Computed values

1. 3C-CSi (space group F4̄3m), complex of a C-on-Si antisite defect and a C-on-Si antisite defect (CSi–CSi), 3C polytype, charge +1, Cs symmetry, atom: the defect's C with the shorter distance to its nearest C, with 3 C as neighbours: r²SCAN largest wavenumber from the one-atom partial Hessian (rest of the lattice frozen) 823 cm-1, Einstein wavenumber along the intermediate principal axis (all other atoms fixed) 813 cm-1, Einstein wavenumber along the softest principal axis (all other atoms fixed) 591 cm-1